First-principles data

At the r2SCAN+rVV10 level, the etch step (*Ge)2SiF2 + HF(g) → (*Ge)SiF3 + *GeH (HF breaking the Si-Ge back bond; once the site has reacted with 1 F2; Ge in place of three of the site's Si neighbours) on F-terminated Si(100)-(2×1), one F per dimer atom (A = 1.18 nm² per surface cell) (remark: this method missed its lab check on barriers) shows an activation energy from the adsorbed state of 1.21 eV, an ETS relative to the separated reactants of 0.85 eV, a reverse barrier of 1.98 eV and an effective barrier, defined as the largest rise from any state to a later state of 1.21 eV. According to HSE06, the B–F complex (B_C–F_i) in 4H-CSi (P6_3mc, hexagonal) (4H polytype, charge +1, spin 1/2, on the quasi-cubic site of C, about Cs symmetry, nucleus: Si with 1 F at 1.68 Å and 3 C at 1.82 to 1.84 Å, 2.96 Å from the atom with the most spin) (remark: the isotropic part lacks core polarization) has an eigenvalue of A(²⁹Si) closest to zero of -4.26 MHz, an intermediate-magnitude principal value of the ²⁹Si hyperfine tensor of -4.45 MHz and a largest-magnitude principal value of the ²⁹Si hyperfine tensor of -8.69 MHz.